Crystal, Symmetry, Method, Result
La2Co2SnC (lanthanum cobalt tin carbide), Immm, r²SCAN, mean Bader atomic volume of lanthanum 23.1 Å3; mean Bader atomic volume of cobalt 16.6 Å3; mean Bader atomic volume of tin 28.3 Å3; mean Bader atomic volume of carbon 13.8 Å3
Y3Au2Zn4 intermetallic, C2/m, r²SCAN, mean Bader atomic volume of yttrium 15.8 Å3; mean Bader atomic volume of gold 28.7 Å3; mean Bader atomic volume of zinc 19.6 Å3
H8LiNO8P2, P21/c, r2SCAN+rVV10, mean Bader atomic volume of lithium 3.0 Å3; mean Bader atomic volume of phosphorus 2.8 Å3; mean Bader atomic volume of oxygen 17.0 Å3; mean Bader atomic volume of nitrogen 15.2 Å3; mean Bader atomic volume of hydrogen 2.0 Å3
MgCo3P2 (magnesium cobalt phosphide), C2/m, r²SCAN, mean Bader atomic volume of magnesium 5.4 Å3; mean Bader atomic volume of cobalt 11.5 Å3; mean Bader atomic volume of phosphorus 16.0 Å3
CaScZr2N4 (calcium scandium zirconium nitride), Imma, r²SCAN, mean Bader atomic volume of calcium 10.7 Å3; mean Bader atomic volume of scandium 9.5 Å3; mean Bader atomic volume of zirconium 11.1 Å3; mean Bader atomic volume of nitrogen 14.2 Å3
URh2B2C, I4/mmm, r²SCAN, mean Bader atomic volume of uranium 18.8 Å3; mean Bader atomic volume of rhodium 15.5 Å3; mean Bader atomic volume of boron 5.3 Å3; mean Bader atomic volume of carbon 13.4 Å3
LiSn(CO3)(PO4), P21/m, r²SCAN, mean Bader atomic volume of lithium 3.6 Å3; mean Bader atomic volume of tin 10.0 Å3; mean Bader atomic volume of carbon 3.4 Å3; mean Bader atomic volume of phosphorus 2.7 Å3; mean Bader atomic volume of oxygen 16.8 Å3
RbEu2F8 (rubidium europium fluoride), C2/m, r²SCAN, mean Bader atomic volume of rubidium 24.1 Å3; mean Bader atomic volume of europium 13.5 Å3; mean Bader atomic volume of fluorine 14.3 Å3
SrNi4Si2 (strontium nickel silicide), I4/mcm, r²SCAN, mean Bader atomic volume of strontium 16.5 Å3; mean Bader atomic volume of nickel 12.7 Å3; mean Bader atomic volume of silicon 15.3 Å3
BeC4K2O8, Pnma, r²SCAN, mean Bader atomic volume of potassium 19.4 Å3; mean Bader atomic volume of beryllium 1.4 Å3; mean Bader atomic volume of carbon 4.8 Å3; mean Bader atomic volume of oxygen 17.0 Å3
Pt2AlSn4 intermetallic, R-3m, r²SCAN, mean Bader atomic volume of platinum 26.0 Å3; mean Bader atomic volume of aluminum 9.9 Å3; mean Bader atomic volume of tin 22.8 Å3
CaLa2N (calcium lanthanum nitride), R3m, r2SCAN+rVV10, mean Bader atomic volume of calcium 34.8 Å3; mean Bader atomic volume of lanthanum 32.2 Å3; mean Bader atomic volume of nitrogen 16.1 Å3
AtC2Ca2, C2/c, r²SCAN, mean Bader atomic volume of calcium 14.5 Å3; mean Bader atomic volume of carbon 18.8 Å3; mean Bader atomic volume of astatine 50.5 Å3
LaAuSn2 intermetallic, Immm, r²SCAN, mean Bader atomic volume of lanthanum 24.7 Å3; mean Bader atomic volume of gold 26.6 Å3; mean Bader atomic volume of tin 27.1 Å3
C12H12CdO6, C2221, r2SCAN+rVV10, mean Bader atomic volume of cadmium 15.9 Å3; mean Bader atomic volume of hydrogen 4.6 Å3; mean Bader atomic volume of carbon 10.0 Å3; mean Bader atomic volume of oxygen 16.8 Å3
C6H18Cl2MnN18O4, P3, r2SCAN+rVV10, mean Bader atomic volume of manganese 10.8 Å3; mean Bader atomic volume of carbon 6.4 Å3; mean Bader atomic volume of oxygen 15.9 Å3; mean Bader atomic volume of nitrogen 13.1 Å3; mean Bader atomic volume of hydrogen 3.8 Å3; mean Bader atomic volume of chlorine 19.1 Å3
MnSb2F8, C2/m, r2SCAN+U+rVV10, mean Bader atomic volume of manganese 10.0 Å3; mean Bader atomic volume of antimony 17.4 Å3; mean Bader atomic volume of fluorine 14.5 Å3
La6AsTe5, C2/m, r2SCAN+rVV10, mean Bader atomic volume of lanthanum 24.6 Å3; mean Bader atomic volume of arsenic 36.2 Å3; mean Bader atomic volume of tellurium 42.6 Å3
WRe3Be8 intermetallic, P3m1, r²SCAN, mean Bader atomic volume of tungsten 19.0 Å3; mean Bader atomic volume of rhenium 24.1 Å3; mean Bader atomic volume of beryllium 2.6 Å3
LiBaCuAs2, I-4m2, r²SCAN, mean Bader atomic volume of lithium 3.5 Å3; mean Bader atomic volume of barium 25.5 Å3; mean Bader atomic volume of copper 16.2 Å3; mean Bader atomic volume of arsenic 29.0 Å3
C16H12CuN8, C2/c, r2SCAN+rVV10, mean Bader atomic volume of copper 9.3 Å3; mean Bader atomic volume of carbon 9.7 Å3; mean Bader atomic volume of nitrogen 17.2 Å3; mean Bader atomic volume of hydrogen 6.1 Å3
HfZrIrCu intermetallic, F-43m, r²SCAN, mean Bader atomic volume of hafnium 13.8 Å3; mean Bader atomic volume of zirconium 13.5 Å3; mean Bader atomic volume of iridium 26.2 Å3; mean Bader atomic volume of copper 16.0 Å3
PrBe13 intermetallic, Fm-3c, r²SCAN, mean Bader atomic volume of praseodymium 18.9 Å3; mean Bader atomic volume of beryllium 9.2 Å3
Ag3Cl2F6Re, C2/m, r²SCAN, mean Bader atomic volume of silver 21.2 Å3; mean Bader atomic volume of rhenium 10.3 Å3; mean Bader atomic volume of chlorine 27.6 Å3; mean Bader atomic volume of fluorine 13.9 Å3